First-principles data

Crystal; Space group; Case; Theory; Remark; Result
hydroxylated monoclinic HfO2(-111), with 2.3 terminal OH and 2.3 bridging OH per nm²; -; "surface Hf atom (bonded to 6 O, and to Cl of the adsorbate; 1.6 Å below the adsorbate-free surface's top heavy atom; one of 2 alike) beside the adsorbed product of the step O-H* + TiCl4 → O-TiCl3* + HCl, coverage 0.76 per nm²"; r2SCAN on r2SCAN+rVV10 geometries; the product may have lower forms; "initial-state Bader charge of Hf (no core hole) 2.64 e; atoms-in-molecules (AIM) charge on Hf with the core vacancy present and its charge counted 2.78 e"
Si; Fd-3m, No. 227; Hf solute atom at an Si lattice site, coherent TB on (111),, in the q = 0 charge state; r2SCAN (VASP); -; "Bader charge on Hf at the site closest to the fault plane 1.5 e; minimum Hf–Si separation for the site nearest the fault plane 2.574 Å; distance of the Hf atom from its nominal position when occupying the site nearest the fault plane 0.03 Å; QTAIM charge of Hf at a site remote from the fault 1.5 e; shortest nearest-neighbour distance d(Hf–Si) at a site remote from the fault 2.583 Å; distance of the Hf atom from its ideal site in the bulk-like region far from the fault 0.01 Å"
HfO4Zr; Pc, No. 7; defect pair of oxygen-site fluorine and oxygen-site nitrogen, orthorhombic (polar), alternately stacked (001) planes of Hf and Zr, defect charge +2, first site: O–Hf 2.04–2.13 Å (×2) and O–Zr 2.17 Å (×1), second site: O–Zr 2.04–2.16 Å (×2) and O–Hf 2.13 Å (×1); r2SCAN meta-GGA; -; "QTAIM charge of a single Hf atom 2.7 Å away from the defect centre 2.67 e; QTAIM charge of a single Hf atom 3.0 Å away from the defect centre 2.68 e; average Bader charge of 2 O atoms 3.2 Å from the defect center -1.33 e; QTAIM charge of a single O atom 3.3 Å away from the defect centre -1.32 e; QTAIM charge of a single Hf atom 3.6 Å away from the defect centre 2.64 e; average Bader charge of 2 O atoms 3.8 Å from the defect center -1.33 e"
amorphous SiO2 surface at a coverage of 4.1 OH per nm²; -; "Hf atom (in C8H20HfO4; bonded to 4 O, and to O of the surface) of reacted Hf(OEt)4 (split into C6H15HfO3 (on O) and C2H5O (on Si)), surface concentration Γ = 0.34 nm⁻²"; r2SCAN on r2SCAN+rVV10 geometries; "one small patch, and a learned potential made the glass; the surface is metastable, as it has a lower form; other products may be lower"; "initial-state Bader charge of Hf (no core hole) 2.59 e; atoms-in-molecules (AIM) charge on Hf with the core vacancy present and its charge counted 2.75 e; Bader electron gain ΔN of the adsorbate in response to core ionization (overestimates the transferred charge) 0.19"
amorphous HfO2 between Ti3AlC(001) electrodes; -; "Hf atom (bonded to 6 O at 2.00 to 2.36 Å; 4.7 Å into the amorphous HfO2 from the electrode's outer plane) in a stack"; r2SCAN meta-GGA; "one small model of the interface; the stack's own moments are left out"; ground-state atoms-in-molecules (AIM) charge on Hf 2.67 e